Simulation summary

| Compound | Symmetry | Theory | Theoretical energy gap [eV] |
|---|---|---|---|
| Zr2TaW3C3 | P4/mmm, No. 123 | r2SCAN | 0.00 |